Q: What does rev-vdW-DF2 give for the dissociation of adsorbed CHCHCHCHCH into adsorbed CHCHCHCHC and H on Ru(0001) (remark: this method missed its lab check)?
A: The ETS − EIS, with the adsorbed reactant as initial state is 0.15 eV.